crystal	space group	case	theory	remark	result	measured
ordered Hf0.8Zr0.2N	No. 166	+1% [11-20] uniaxial strain	GGA-PBEsol	-	mean density of states in a window of roughly ±0.2 eV centred on E_F 0.329 states/eV per atom; energy difference ΔE with respect to the unstrained lattice 1.124 meV atom⁻¹; axial stress under uniaxial loading (tensile positive) 3.354 GPa	-
Au2NiPdSn4	No. 164	-	GGA-PBE	-	mean density of states in a window of roughly ±0.2 eV centred on E_F 0.436 states/eV per atom	-
Ge3PbSi2	No. 156	-	r²SCAN	-	mean density of states in a window of roughly ±0.2 eV centred on E_F 0.125 states/eV per atom	-
Co3Rh	No. 65	-	WC	-	mean density of states in a window of roughly ±0.2 eV centred on E_F 1.333 states/eV per atom; average band velocity magnitude at E_F 2.827 10⁵ m/s; spin polarization around the Fermi energy -54.88 %; highest spin moment of any atom 1.886 μB	-
B2 NiAl	Pm-3m	-1% biaxial strain in the (110) plane	GGA-PBEsol	-	mean density of states in a window of roughly ±0.2 eV centred on E_F 0.408 states/eV per atom; average band velocity magnitude at E_F 7.076 10⁵ m/s; energy difference ΔE with respect to the unstrained lattice 2.870 meV atom⁻¹; average in-plane stress (σ_xx + σ_yy)/2 (tensile > 0) -3.893 GPa	-
AsFZn2	No. 160	at 15 GPa	GGA-PBEsol	-	mean density of states in a window of roughly ±0.2 eV centred on E_F 0.117 states/eV per atom	-
AuNiSn8	No. 21	(001)-plane biaxial strain: +2%	GGA-PBE	-	mean density of states in a window of roughly ±0.2 eV centred on E_F 0.479 states/eV per atom; average in-plane stress (σ_xx + σ_yy)/2 (tensile > 0) 1.739 GPa	-
V2WTa2C5	R-3m	-	rev-vdW-DF2	-	mean density of states in a window of roughly ±0.2 eV centred on E_F 0.507 states/eV per atom	-
ordered Zr0.5Ti0.5N	No. 166	-3.6% [11-20] uniaxial strain	TPSS	-	mean density of states in a window of roughly ±0.2 eV centred on E_F 0.385 states/eV per atom	-
CdMgSe4Sn2	No. 65	+1.6% [001] uniaxial strain	GGA-PBE	-	mean density of states in a window of roughly ±0.2 eV centred on E_F 0.148 states/eV per atom; energy difference ΔE with respect to the unstrained lattice 1.053 meV atom⁻¹; axial stress under uniaxial loading (tensile positive) 0.915 GPa	-
ScSi2Sn2Sr	No. 38	(001)-plane biaxial strain: -0.5%	GGA-PBE	-	mean density of states in a window of roughly ±0.2 eV centred on E_F 0.435 states/eV per atom	-
Ge2SbTe5V	No. 156	-	LDA	-	mean density of states in a window of roughly ±0.2 eV centred on E_F 0.449 states/eV per atom; spin polarization around the Fermi energy 91.28 %; highest spin moment of any atom 2.608 μB	-
Cu3Au-type Cu3Pd	-	(111)-plane biaxial strain: +1%	r²SCAN	-	mean density of states in a window of roughly ±0.2 eV centred on E_F 0.344 states/eV per atom; average band velocity magnitude at E_F 6.882 10⁵ m/s; energy difference ΔE with respect to the unstrained lattice 2.361 meV atom⁻¹; average in-plane stress (σ_xx + σ_yy)/2 (tensile > 0) 2.829 GPa	-
AuCuSn8	No. 21	-	AM05	-	mean density of states in a window of roughly ±0.2 eV centred on E_F 0.416 states/eV per atom	-
Al5In	No. 10	keeping the CdAl5 lattice	LDA (VWN)	doubtful: the k-mesh, or the interpolation on it, may be too coarse	mean density of states in a window of roughly ±0.2 eV centred on E_F 0.392 states/eV per atom	-
MnP-type chromium monoarsenide	-	(100)-plane biaxial strain: -0.8%	GGA-PBE	-	mean density of states in a window of roughly ±0.2 eV centred on E_F 0.491 states/eV per atom; spin polarization around the Fermi energy -8.56 %; highest spin moment of any atom 2.316 μB	unstrained CrAs (MnP type, Pnma): ordered moment = 1.67 μB (for Cr, double helix)